Simulation summary

formula, space group, case, functional, remark, result
wurtzite GaN, P63mc, "Li on Ga's site next to Mn on Ga's site, charge -1, Cs symmetry, local vibrational mode: the highest of 7, mostly of atoms other than the defect's Li", DFT (r2SCAN), may lie within the host's longitudinal optical band, harmonic wavenumber 765 cm-1; harmonic wavenumber (¹⁵N in place of ¹⁴N at an N 2.19 Å from the defect's Li) 756 cm-1
low-cristobalite SiO2(101) (single-silanol coverage: 4.9 nm⁻²), -, "loss peak (mostly the bend of OH bonded to Hf and Si) in the infrared difference spectrum (after less before, reacting groups only, field normal to the surface, 20 cm-1 line width) of the step O-HfI3* + H → O-HfI2* + HI (earlier: HfI4 binds at O-H and loses I as HI), 1.6 nm² cell", r2SCAN+rVV10, such values missed their lab check in r2SCAN+rVV10; the product may have lower forms, harmonic wavenumber 1153 cm-1
Ir(111) with no preadsorbed species, -, "band of the C-H stretch of CH bonded to two C and Ir (the higher in wavenumber of 2 such; 4 modes per cell) at the reacting site before the step C5H5* + H* → CpH (earlier: CpH dissociates at a bond to H), 1.0 nm² cell", r2SCAN+rVV10, such values missed their lab check in r2SCAN+rVV10, harmonic wavenumber (intensity-weighted mean) 3185 cm-1; anharmonic wavenumber (Morse estimate) 3055 cm-1; harmonic wavenumber with D in place of H 2356 cm-1
p(2×2)-O on Ru(0001) at a quarter monolayer in hcp hollows, -, "band of the rock of CH3 bonded to N (mixed with the antisymmetric N-C stretch of CH3 bonded to N; the lower in wavenumber of 2 such; 12 modes per cell) at the reacting site after the step Ti(NMe2)4 → Ti(NMe2)3* + NMe2*, 1.0 nm² cell", DFT (PBEsol), such values missed their lab check in r2SCAN+rVV10; the product may have lower forms, harmonic wavenumber (intensity-weighted mean) 1050 cm-1